Zn impurity at the Σ7 (321)[1̄11] symmetric tilt grain boundary of face-centered cubic Ir, substituting for Ir 1.4 Å from the boundary plane, one solute atom per 0.83 nm² by r2SCAN (remark: this method missed its lab check) → segregation energy from a substitutional site in bulk Ir (negative if bound) -0.08 eV